First-principles data

compound  space group  functional  result
Rh2NbGa  #139  r2SCAN+rVV10  elongation of the equilibrium crystal shape 1; Wulff shape flatness 1.01; Wulff-averaged surface energy 2.404 J/m2; nanoparticle formation energy (size 5 nm) -0.410 eV/atom; particle sphericity from the Wulff construction 0.93
HgCd4Ga2Se8  #119  r2SCAN+rVV10  G 17 GPa; Young modulus 45 GPa
Ca2HfO4  #55  r²SCAN  lowest formation energy of an AB + BA antisite defect pair 1.33 eV
MnNiAl2  #123  r²SCAN  cell volume per atom 12.7 Å³/atom